{"formula": "LaCr2Si2C", "sg": "P4/mmm, No. 123", "case": "substitutional Mo on the Cr site, 1/8 substitution", "xc": "SevenNet-l3i5 (machine-learned potential)", "energy of substitution [eV]": -0.02}